According to r2SCAN, K8MnGa7O20H4 [P1] has a density ρ of 3.25 g cm⁻³, a signed distance to the hull of all other phases (positive above) of 25 meV atom⁻¹ and a cohesive energy of 4.19 eV per atom.
At the r2SCAN level, the (010) surface of Ni2Pd16B3 [C2/m] shows a work function of 4.47 eV.
At the r2SCAN+rVV10 level, NbCO4 [Cmm2] shows a V/N of 15.9 Å3/atom.
According to AFQMC on cohesion (with the RPA's size correction), AuAgS [P21/m] has a cohesive energy from auxiliary-field quantum Monte Carlo of 3.18 eV per atom and a ratio of the correlation contribution to the total cohesive energy of 58 %.
At the r2SCAN level, TlAgS2 [P2/c] shows a net spin moment of 0.00 Bohr magnetons per atom.
According to r2SCAN, AgCu2Pd3Ni2 [P-4m2] has a density ρ of 10.42 g cm⁻³, a signed distance to the hull of all other phases (positive above) of 107 meV atom⁻¹, a cohesive energy of 4.01 eV per atom and a Fermi-level density of states of 0.73 per eV per atom.
At the r2SCAN level, MoAuN [P-3] shows a V/N of 12.9 Å3/atom.
According to r2SCAN+DMFT at 600 K with a fixed double counting, NiFe3Y6 [Amm2] (double counting: fixed, bands: r2scan, kelvin: 600) has a spectral weight on magnetic ions normalised to the total at the poorer edge of the DMFT energy gap, assigned 0 if there is no gap or a broad band sets it of 0.00 %.